DFT results

compound & system & functional & remark & reaction energy of the ligand's uptake [eV] \\
\hline
(100) HfF$_4$ & reaction Hf(acac)* + F* + Sn(acac)2(g) → Hf(acac)2* + SnF(acac)(g) at a top Hf atom (originally bonded to 6 F), periodic surface cell, 1.52 nm² in area & HSE06-D3(BJ)//r²SCAN+rVV10 & not checked against measurements; a state may be metastable & -0.36 \\
fluorinated (-111)-oriented slab of monoclinic HfO$_2$ with 18.3 × 10¹⁴ fluorine atoms per cm² & reaction Hf* + F* + Hhfac(g) → Hf(hfac)* + HF(g) at a top Hf atom (originally bonded to already come out onto the surface, 6.3 Å from its site, and has 6 F), 1.31 nm² cell of a rebuilt version of the surface & ωB97M-V//r²SCAN+rVV10 & not checked against measurements; the surface has many rebuilt forms, and lower ones may exist; the surface is metastable, as it has a lower form & -0.53 \\
non-crystalline Al$_2$O$_3$ with 7.2 F atoms per square nanometre & reaction AlCl* + F* + SiCl4(g) → AlCl2* + SiFCl3(g) at a top Al atom (originally bonded to 2 O and 2 F), periodic surface cell, 1.11 nm² in area & r²SCAN+rVV10 & not checked against measurements; a state may be metastable; one patch of a glass that a learned potential made; the surface is metastable, as it has a lower form & -0.14 \\
α-AlF$_3$ (01-12) surface with one additional AlF$_3$ unit on it & reaction Al* + F* + C2H6(g) → Al(C2H5)* + HF(g) at the added Al atom (originally bonded to 5 F), periodic surface cell, 1.92 nm² in area & ωB97M-V//r²SCAN+rVV10 & not checked against measurements & 1.85 \\